First-principles data

Compound & Symmetry & Case & Functional & Remark & Result \\
\hline
GaAgTe2 & I-42d & - & strained cells' levels (r²SCAN, without spin-orbit coupling) & - & deformation potential Ξ of the conduction band 6.5 eV \\
BeSO4 & I-4 & - & r²SCAN+rVV10 & - & B_0 39 GPa \\
AuAgO2 & C2/m & - & an optimally tuned hybrid (PBE-based, with a spin-orbit correction) & - & theoretical energy difference ΔE_g between the smallest direct and fundamental band gaps using the optimally tuned (OT) hybrid 0.19 eV \\
Mo2V2MgS8 & Imm2 & - & r²SCAN & - & TDDFT absorption depth at 30.4 nm 50.3 nm; TDDFT absorption depth at 58.4 nm 10.7 nm; TDDFT reflectance at 30.4 nm 0.10 %; TDDFT reflectance at 58.4 nm 20.9 % \\
CuGa3P2Se2 & P-4m2 & - & AMSET without the carriers' screening of phonons (r²SCAN's bands fitted to HSE06's, with spin-orbit coupling) & - & fraction of hole scattering due to polar phonons in the pure crystal at 600 K 93 %; ratio of the maximum p-type power factor along the best axis to the worst-axis power factor at the same carrier concentration (AMSET, 600 K) 11.9; AMSET best-axis power factor S²σ at optimal hole doping at 600 K 32.6 μW/(cm K²); p-type conductivity at p = 10¹⁹ cm⁻³ and 600 K (AMSET) 35 S/cm; hole mobility at p = 10¹⁹ cm⁻³ and 600 K (AMSET) 22 cm²/Vs \\
Ti4AlC2 & Cmcm & (001) surface & r²SCAN & - & work function 3.97 eV \\
AlNb3C2 & P63/mmc & (10-10) surface plane & r²SCAN & - & E_surf 2.15 J/m^2 \\
ordered AgIn0.5Al0.5Te2 & I-4 & - & r²SCAN & - & G 16 GPa; modulus of elasticity 42 GPa \\
ordered In1.5Ga0.5O3 & R-3 & - & G0W0 with the Bethe-Salpeter equation (from r²SCAN) & estimated for the indirect exciton, with the direct one at 3.23 eV & theoretical optical bandgap at the G0W0/BSE level 3.12 eV \\
Pd4Li3Sb & I4/mmm & - & r²SCAN & - & G 28 GPa; modulus of elasticity 76 GPa \\
GaHf3N2 & P63/mmc & - & r²SCAN & - & atomic volume 14.1 A^3/atom \\
2H delafossite AlAgO2 & - & - & HSE06 & - & magnetic moment per atom 0.00 μB/atom \\
Th2BI2 & R-3m & - & r²SCAN+rVV10 & - & theoretical bandgap 0.00 eV \\
Zn2SiO4 & I-42d & - & r²SCAN & - & high-frequency dielectric constant ε_∞ 3.22; lowest zone-centre optical mode frequency 104 cm-1; wavenumber of the highest vibrational mode at the Brillouin zone center with TO–LO splitting 991 cm-1; frequency of the softest polar mode 104 cm-1; static birefringence 0.02 \\
Zr8ON2 & C2/m & - & r²SCAN & - & room-temperature resistivity 69.3 uOhm cm \\
Al12CdO19 & P63/mmc & - & r²SCAN+rVV10 & - & atomic volume 9.1 A^3/atom \\